Computed values

HfRhAu$_{2}$ (#129) was studied in r²SCAN, where its ρλ product along the least favorable axis equals 12.9 ×10⁻¹⁶ Ω m².
RuSnSr$_{4}$O$_{8}$ (P4/mmm) was studied in r²SCAN, where its shortest Ru–O bond length equals 1.99 Å, its shortest Sn–O bond length equals 1.99 Å and its shortest Sr–O bond length equals 2.41 Å.
ScTaP (Pnma) was studied in r²SCAN, where its modulus of elasticity in shear equals 103 GPa, its E-modulus equals 254 GPa, its Poisson's ratio equals 0.23, its crystal density equals 8.40 g/cc, its B equals 158 GPa and its A^U equals 0.17.
InSnP14 (Pnma) was studied in r²SCAN, where its theoretical energy gap including spin-orbit interaction equals 0.00 eV.
CaMgTe2 (Pmmn) was studied in r2SCAN + SOC, where its spin splitting of the valence band equals 0.00 meV, its α (VB spin splitting) equals 0.00 eV Å, its spin-splitting energy ΔE (CB) equals 0.00 meV and its SOC-induced spin-splitting parameter α (conduction band) equals 0.00 eV Å.
Within r2SCAN+rVV10, C12H16ClN3O2S (P-1) is found to have an energy separation between the two highest valence bands of 0.08 eV.
Within r²SCAN, Ca2Si5N8 (Cc) is found to have an electron effective mass m* of 0.60 m0.
KInCl2F2 (P4/mmm) was studied in r²SCAN, where its hole effective mass in the ab plane equals 2.5 m0 and its c-axis hole effective mass equals 0.56 m0.
CaCTeO$_{5}$ (#61) was studied in r2SCAN + SOC, where its spin splitting of the valence band equals 0.00 meV, its α (VB spin splitting) equals 0.00 eV Å, its spin-splitting energy ΔE (CB) equals 0.00 meV and its SOC-induced spin-splitting parameter α (conduction band) equals 0.00 eV Å.
VCoNi14 (Amm2) was studied in r²SCAN, where its absolute value of the nuclear quadrupole coupling constant of cobalt equals 9.51 MHz and its highest-frequency Co NQR line equals 1.85 MHz.
C$_{12}$H$_{26}$Br$_{2}$CaN$_{6}$O$_{8}$ (#2) was studied in r2SCAN+rVV10, where its band-gap shift per unit pressure equals -73.4 meV/GPa, its theoretical change in band gap per unit volumetric strain equals 1.21 eV, its theoretical dE_g^dir/d ln V equals 1.16 eV and its B equals 16.5 GPa.
Within r2SCAN+rVV10, RbBaAsS4 (P21/m) is found to have a modulus of elasticity in shear of 10.6 GPa, an E-modulus of 26.6 GPa, a Poisson's ratio of 0.25, a crystal density of 3.48 g/cc, a B of 16.7 GPa and an A^U of 1.4.
Within r²SCAN, Zr2AgIn (P4/mmm) is found to have a stiffness coefficient c$_{11}$ of 133 GPa, a stiffness coefficient c$_{12}$ of 84.5 GPa, a stiffness coefficient c$_{13}$ of 94.9 GPa, a stiffness coefficient c$_{33}$ of 140 GPa, a stiffness coefficient c$_{44}$ of 69.0 GPa and a stiffness coefficient c$_{66}$ of 38.8 GPa.
Np$_{2}$AsH$_{2}$Se (#164) was studied in r²SCAN, where its DOS at the Fermi level equals 0.62 per eV per atom.
Within r²SCAN, La2ScIr4Si3 (P-4m2) is found to have a reflectance at 450 nm of 46 %, a reflectance at 550 nm of 42 %, a reflectance at 633 nm of 40 % and a reflectance at 650 nm of 40 %.
Within r²SCAN, EuLu2O4 (Pnma) is found to have a band-gap shift per unit pressure of -17.9 meV/GPa, a theoretical change in band gap per unit volumetric strain of 2.37 eV, a theoretical dE_g^dir/d ln V of 2.37 eV, a d(log moment)/d(log volume) of 0.03 and a B of 133 GPa.
Within r²SCAN, monoclinic Gd$_{2}$W$_{3}$O$_{12}$ is found to have a stiffness coefficient c$_{46}$ of -3.2 GPa.
Within HSE, Sr5Ti5O13 (P-1) is found to have a largest magnitude of the magnetisation integrated over one Ti-centred atomic sphere of 0.69 Bohr magnetons.
Within r2SCAN+rVV10, SrAuNpTe$_{3}$ (#63) is found to have an electron effective mass m* of 0.88 m0.
Within r²SCAN, TaNbNi14 (P4/mmm) is found to have a magnetic moment per atom of 0.30 μ_B/atom.
Within r²SCAN, BaFe$_{2}$In$_{9}$ (#191) is found to have a magnetic moment per atom of 0.00 μ_B/atom.
CsNaVSe$_{3}$ (#63) was studied in r2SCAN+rVV10, where its c-axis hole effective mass equals 2.4 m0 and its a-axis hole mass m$_{h}$,a equals 5.2 m0.
Rb$_{2}$TlErF$_{6}$ (#14) was studied in HSE (remark: 4f levels left out), where its theoretical bandgap equals 6.39 eV.
Cr$_{2}$MnSi (#71) was studied in r²SCAN, where its imaginary part of the interband dielectric function at 0.5 eV equals 35, its imaginary part of the interband dielectric function at 0.75 eV equals 20, its imaginary part of the interband dielectric function at 1 eV equals 21, its imaginary part of the interband dielectric function at 1.25 eV equals 24, its imaginary part of the interband dielectric function at 1.5 eV equals 26 and its imaginary part of the interband dielectric function at 2 eV equals 33.
Within r2SCAN+rVV10, CON$_{6}$ (#62) is found to have an a-axis hole mass m$_{h}$,a of 1.7 m0, a c-axis hole effective mass of 9.2 m0 and an effective hole mass parallel to b of 12 m0.
Sc$_{8}$Ge$_{3}$AsTe$_{4}$ (#166) was studied in r²SCAN, where its unscreened Drude plasma energy equals 2.69 eV, its minimum unscreened ħω_p over polarizations equals 2.43 eV, its ħω of the lowest plasmon equals 0.62 eV, its transparency window width above the plasmon energy equals 0.00 eV, its opaque-surface solar absorptance α$_{sol}$ equals 58 % and its visible transmittance T$_{vis}$ at a film thickness of 10 nm equals 36 %.
Within r²SCAN, Li$_{2}$CuUSe$_{4}$ (#10) is found to have a cell volume per atom of 21.1 Å³ per atom.
Within r²SCAN, BaCu2Se3 (P21/m) is found to have a small-sphere absorption in water over the 400–700 nm range of 19 μm²/μm³ and a small-sphere absorption in water over the 700–1350 nm range of 11 μm²/μm³.
Ag$_{7}$Zn$_{2}$Ga$_{3}$ (#10) was studied in r²SCAN, where its ρλ product along the least favorable axis equals 14.4 ×10⁻¹⁶ Ω m².
Mo2Ru5SiB2 (P4/mbm) was studied in r²SCAN, where its imaginary part of the interband dielectric function at 3 eV equals 24 and its imaginary part of the interband dielectric function at 5 eV equals 13.
Within r²SCAN, Ca$_{2}$GaAlO$_{5}$ (#46) is found to have an average Bader charge of Ca of 1.58 e, an average Bader charge of Ga of 1.88 e, an average Bader charge of Al of 2.59 e and an average Bader charge of O of -1.53 e.
Within r2SCAN+rVV10, AgCuZnGeTe$_{4}$ (#82) is found to have a ρλ product along the least favorable axis of 542 ×10⁻¹⁶ Ω m².